| Compound | Symmetry | Method | Result |
|---|---|---|---|
| ThCuAsO | P4/nmm | DFT (r2SCAN) | field gradient Vzz (O) 0.57 ×10²¹ V/m²; field gradient's asymmetry (O) 0.00; quadrupole coupling size (O) 0.353 MHz; highest NQR line (O) 0.106 MHz |
| Cu2 Mg1 Zn10 | Fmmm, no. 69 | DFT (r2SCAN) | field gradient Vzz (Mg) -0.36 ×10²¹ V/m²; field gradient's asymmetry (Mg) 0.48; quadrupole coupling size (Mg) 1.71 MHz; highest NQR line (Mg) 0.492 MHz; field gradient Vzz (Cu) -2.46 ×10²¹ V/m²; field gradient's asymmetry (Cu) 0.68 |
| Ba2 Bi3 Ga1 | Pmm2, no. 25 | r²SCAN+rVV10 | field gradient Vzz (Ga) -4.54 ×10²¹ V/m²; field gradient's asymmetry (Ga) 0.89; quadrupole coupling size (Ga) 18.8 MHz; highest NQR line (Ga) 10.5 MHz |
| C1 N1 Th1 | C2/m, no. 12 | DFT (r2SCAN) | field gradient Vzz (N) -0.23 ×10²¹ V/m²; field gradient's asymmetry (N) 0.26; quadrupole coupling size (N) 0.114 MHz; highest NQR line (N) 0.093 MHz |
| Ba2 La2 O12 W2 Zn1 | R-3, no. 148 | DFT (r2SCAN) | field gradient Vzz (W) 13.4 ×10²¹ V/m²; field gradient's asymmetry (W) 0.00 |
| Ag3Ga3SiSe8 | P-4 | r²SCAN+rVV10 | field gradient Vzz (Si) 1.00 ×10²¹ V/m²; field gradient's asymmetry (Si) 0.00 |
| Ga1 Pd1 Zr2 | Amm2, no. 38 | DFT (r2SCAN) | field gradient Vzz (Pd) 11.3 ×10²¹ V/m²; field gradient's asymmetry (Pd) 0.08; quadrupole coupling size (Pd) 180 MHz; highest NQR line (Pd) 53.9 MHz; field gradient Vzz (Ga) 6.64 ×10²¹ V/m²; field gradient's asymmetry (Ga) 0.10 |
| Al2 As1 Cu1 Se2 | I-4m2, no. 119 | DFT (r2SCAN) | field gradient Vzz (Se) -12.5 ×10²¹ V/m²; field gradient's asymmetry (Se) 0.87 |
| Rh9 Si2 Y3 Zr3 | P-62m, no. 189 | DFT (r2SCAN) | field gradient Vzz (Y) 2.19 ×10²¹ V/m²; field gradient's asymmetry (Y) 0.66; field gradient Vzz (Zr) -3.49 ×10²¹ V/m²; field gradient's asymmetry (Zr) 0.96; quadrupole coupling size (Zr) 14.8 MHz; highest NQR line (Zr) 3.95 MHz |
| Rb2CaI2Br2 | I4/mmm | r²SCAN+rVV10 | field gradient Vzz (Br) 6.08 ×10²¹ V/m²; field gradient's asymmetry (Br) 0.54; quadrupole coupling size (Br) 45.4 MHz; highest NQR line (Br) 23.8 MHz |
| Au3 Sc1 Sn4 Sr2 | P-4m2, no. 115 | DFT (r2SCAN) | field gradient Vzz (Sr) 2.70 ×10²¹ V/m²; field gradient's asymmetry (Sr) 0.67; quadrupole coupling size (Sr) 19.9 MHz; highest NQR line (Sr) 3.19 MHz; field gradient Vzz (Sc) -1.29 ×10²¹ V/m²; field gradient's asymmetry (Sc) 0.00 |
| Ba2Sr6PdPt | Fm-3m | DFT (r2SCAN) | field gradient Vzz (Pt) 0.00 ×10²¹ V/m² |
| Ag1 Bi1 Ca1 | P-62m, no. 189 | r²SCAN+rVV10 | field gradient Vzz (Ca) 1.01 ×10²¹ V/m²; field gradient's asymmetry (Ca) 0.21; quadrupole coupling size (Ca) 0.995 MHz; highest NQR line (Ca) 0.212 MHz; field gradient Vzz (Ag) 1.61 ×10²¹ V/m²; field gradient's asymmetry (Ag) 0.11 |
| Sr2Au4InSi3 | P-4m2 | DFT (r2SCAN) | field gradient Vzz (Sr) 2.46 ×10²¹ V/m²; field gradient's asymmetry (Sr) 0.45; quadrupole coupling size (Sr) 18.2 MHz; highest NQR line (Sr) 2.98 MHz; field gradient Vzz (In) -9.63 ×10²¹ V/m²; field gradient's asymmetry (In) 0.00 |
| B2 Co7 Sc3 | R-3m, no. 166 | DFT (r2SCAN) | field gradient Vzz (B) -0.56 ×10²¹ V/m²; field gradient's asymmetry (B) 0.00; quadrupole coupling size (B) 0.554 MHz; highest NQR line (B) 0.277 MHz |
| In2 Sn1 Zn2 | P2/m, no. 10 | DFT (r2SCAN) | field gradient Vzz (Zn) 4.28 ×10²¹ V/m²; field gradient's asymmetry (Zn) 0.31; quadrupole coupling size (Zn) 12.6 MHz; highest NQR line (Zn) 3.72 MHz; field gradient Vzz (In) -1.05 ×10²¹ V/m²; field gradient's asymmetry (In) 0.25 |
| Ru3Sn7 | Im-3m | DFT (r2SCAN) | field gradient Vzz (Ru) -6.20 ×10²¹ V/m²; field gradient's asymmetry (Ru) 0.00; quadrupole coupling size (Ru) 69.0 MHz; highest NQR line (Ru) 20.7 MHz |
| Na2 Np3 Pb1 S8 | R3m, no. 160 | r²SCAN+rVV10 | field gradient Vzz (Pb) 9.55 ×10²¹ V/m²; field gradient's asymmetry (Pb) 0.03 |
| Cs2CuAmBr6 | Fm-3m | r²SCAN+rVV10 | field gradient Vzz (Cs) -0.21 ×10²¹ V/m²; field gradient's asymmetry (Cs) 0.00; quadrupole coupling size (Cs) 0.017 MHz; highest NQR line (Cs) 0.004 MHz; field gradient Vzz (Cu) -0.35 ×10²¹ V/m²; field gradient's asymmetry (Cu) 0.00 |
| ordered Ba<sub>0.5</sub>Sr<sub>0.5</sub>PdGa | P-3m1, no. 164 | DFT (r2SCAN) | field gradient Vzz (Ba) -12.6 ×10²¹ V/m²; field gradient's asymmetry (Ba) 0.00; quadrupole coupling size (Ba) 71.9 MHz; highest NQR line (Ba) 36.0 MHz; field gradient Vzz (Sr) -3.89 ×10²¹ V/m²; field gradient's asymmetry (Sr) 0.00 |
| B2 Rh5 Ti1 Y2 | P4/mbm, no. 127 | DFT (r2SCAN) | field gradient Vzz (B) -0.23 ×10²¹ V/m²; field gradient's asymmetry (B) 0.18; quadrupole coupling size (B) 0.223 MHz; highest NQR line (B) 0.112 MHz |
| ZrTaNb3 | Cmcm | DFT (r2SCAN) | field gradient Vzz (Zr) 2.33 ×10²¹ V/m²; field gradient's asymmetry (Zr) 0.25; quadrupole coupling size (Zr) 9.92 MHz; highest NQR line (Zr) 2.94 MHz; field gradient Vzz (Ta) 2.20 ×10²¹ V/m²; field gradient's asymmetry (Ta) 0.62 |
| CrNi5Sb | P4/mmm | DFT (r2SCAN) | field gradient Vzz (Cr) 1.04 ×10²¹ V/m²; field gradient's asymmetry (Cr) 0.00; quadrupole coupling size (Cr) 3.76 MHz; highest NQR line (Cr) 1.88 MHz; field gradient Vzz (Sb) -9.33 ×10²¹ V/m²; field gradient's asymmetry (Sb) 0.00 |
| B6 Ba1 Rh12 | R-3m, no. 166 | DFT (r2SCAN) | field gradient Vzz (Ba) 2.17 ×10²¹ V/m²; field gradient's asymmetry (Ba) 0.00; quadrupole coupling size (Ba) 12.4 MHz; highest NQR line (Ba) 6.20 MHz; field gradient Vzz (B) 0.54 ×10²¹ V/m²; field gradient's asymmetry (B) 0.67 |
| Au3 Ca2 Sb1 | Pmm2, no. 25 | DFT (r2SCAN) | field gradient Vzz (Sb) -15.1 ×10²¹ V/m²; field gradient's asymmetry (Sb) 0.96; quadrupole coupling size (Sb) 198 MHz; highest NQR line (Sb) 52.7 MHz |
| Pt1 Sc8 Zn2 | C2/m, no. 12 | DFT (r2SCAN) | field gradient Vzz (Zn) -4.56 ×10²¹ V/m²; field gradient's asymmetry (Zn) 0.30; quadrupole coupling size (Zn) 13.4 MHz; highest NQR line (Zn) 3.96 MHz |
| Fr1 I3 Rb2 | P-3m1, no. 164 | r²SCAN+rVV10 | field gradient Vzz (Fr) -7.53 ×10²¹ V/m²; field gradient's asymmetry (Fr) 0.00; field gradient Vzz (Rb) 0.51 ×10²¹ V/m²; field gradient's asymmetry (Rb) 0.00; quadrupole coupling size (Rb) 1.66 MHz; highest NQR line (Rb) 0.828 MHz |
| B2 Cr1 In1 O6 | R-3, no. 148 | r²SCAN+U | field gradient Vzz (O) -8.17 ×10²¹ V/m²; field gradient's asymmetry (O) 0.27; quadrupole coupling size (O) 5.06 MHz; highest NQR line (O) 1.50 MHz |
| Ni3 Pd3 S8 | R-3m, no. 166 | DFT (r2SCAN) | field gradient Vzz (Ni) -1.37 ×10²¹ V/m²; field gradient's asymmetry (Ni) 0.76; quadrupole coupling size (Ni) 5.38 MHz; highest NQR line (Ni) 2.94 MHz |
| K2Zr(AsO4)2 | P-3 | DFT (r2SCAN) | field gradient Vzz (K) -2.47 ×10²¹ V/m²; field gradient's asymmetry (K) 0.00; quadrupole coupling size (K) 3.60 MHz; highest NQR line (K) 1.80 MHz; field gradient Vzz (Zr) -0.79 ×10²¹ V/m²; field gradient's asymmetry (Zr) 0.00 |
| SrPtGa2Si | Imm2 | DFT (r2SCAN) | field gradient Vzz (Sr) 0.39 ×10²¹ V/m²; field gradient's asymmetry (Sr) 1; quadrupole coupling size (Sr) 2.87 MHz; highest NQR line (Sr) 0.438 MHz; field gradient Vzz (Si) -1.57 ×10²¹ V/m²; field gradient's asymmetry (Si) 0.04 |
| BaGa4O7 | P63/m | DFT (r2SCAN) | field gradient Vzz (Ba) -14.6 ×10²¹ V/m²; field gradient's asymmetry (Ba) 0.00; quadrupole coupling size (Ba) 83.4 MHz; highest NQR line (Ba) 41.7 MHz |